First-principles data

HSE run on Ti2Ni3 (I4/mmm) finished: calculated band gap = 0.00 eV
HSE run on cubic GaCo2Ge (#225) (remark: doubtful: it includes the strain energy of another functional's geometry) finished: E_form = -0.10 eV atom⁻¹
PBEsol+DMFT run on tetragonal TiK2Cl5 (#123) finished: maximum long-time d-shell magnetic moment in the paramagnetic phase = 0.983 Bohr magnetons, largest instantaneous d-shell magnetic moment = 1.404 Bohr magnetons
GGA-PBEsol run on L10 RhV finished: density of electronic states g(E) within roughly 0.4 eV on either side of the Fermi level = 1.082 states/eV per atom
HSE03 run on hexagonal CdNi3 (#194) finished: density of electronic states g(E) within roughly 0.4 eV on either side of the Fermi level = 0.498 states/eV per atom, degree of spin polarisation around EF = -45.60 %, max. atomic spin moment ms = 0.787 Bohr magnetons
r²SCAN run on tetragonal NbTaS (#99), 1:1 superlattice finished: calculated band gap = 0.00 eV
DFT-LDA run on CsRbH2Te2 (Pm), 1 + 1 superlattice finished: harmonic mean of the directional hole effective masses = 0.704 m₀
GGA-PBEsol run on Ta2WTi (P4/mmm) finished: E_form = 0.00 eV atom⁻¹